First-principles data

When the (11-20) surface of ordered Cs₀.₈K₀.₂H (space group R-3m, rhombohedral) (6.5 Å slab) is calculated with N12-SX, the VBM depth below vacuum is 3.3 eV.

We ran PBEsol on O substituting for C (site 1 of 2) in Ti5C3P2 (space group R-3m) (1 in 12) and found that its substitutional energy is -3.6 eV.

When a neutral Si vacancy (next to 2 Ge and 2 Si) in GeSi3 (space group Pmmn) (32-atom cell) is calculated with HSE06, the theoretical electronic gap between occupied and empty levels is 0.000 eV.

When Mn2Pd6Ag (space group C2/m) is calculated with PBEsol (remark: not the ground state), the minimum optical phonon frequency ω_min at the Γ point (imaginary modes negative) is 73.21 cm⁻¹.

When a neutral Sn vacancy in a sheet of SnPtS₂Se₂ (supercell of 36 atoms) is calculated with PBEsol (remark: doubtful), the VBM depth below vacuum is 5.3 eV.

We ran MACE-MPA-0 (machine-learned potential) on a neutral Sc vacancy (site 1 of 3) in discandium trisulfide (space group R-3, rhombohedral) (S-rich environment, 30 atoms per supercell) and found that its formation energy E_f is 2.5 eV.

When the (10-10) surface of Ca₄Zn₃Sn (space group R-3m, rhombohedral) (4.5 Å slab) is calculated with r²SCAN, the N(E) within ~0.2 eV of EF is 0.735 states/eV per atom.

We ran WC on Ti5Mn4Cu (space group P4/mmm) (remark: doubtful) and found that its total magnetic moment per atom is 0.2 μ_B/atom.

When a neutral S vacancy (site 3 of 4) in TaNb₂WS₈ (space group P-6m2, hexagonal) (supercell of 48 atoms) is calculated with optB88-vdW, the N(E) within ~0.4 eV of EF is 0.454 states/eV per atom.

When the (10-10) surface of ZrIrP (space group P-62m, hexagonal) (16.6 Å slab) is calculated with PET-MAD-S 1.6 (machine-learned potential), the γ_surf is 2.3 J/m^2.

We ran MACE-MPA-0+D3(BJ) (machine-learned potential) on a neutral N vacancy (site 3 of 4) in ordered In₀.₅Al₀.₅N (space group Pmn2₁, orthorhombic) (32-atom supercell, referenced to the pure elements) and found that its formation energy E_f is 4.1 eV.

We ran r²SCAN on Ti-site Mo in TiV₅Pd₂ (space group P-4m2, tetragonal) (substituted fraction x = 1/4) and found that its lattice parameter along the a axis is 4.815 Å, its unit-cell edge length c is 4.833 Å, its average distance from the impurity site to the 14 nearest atoms is 2.798 Å and its change in average atomic volume is 0.043 %.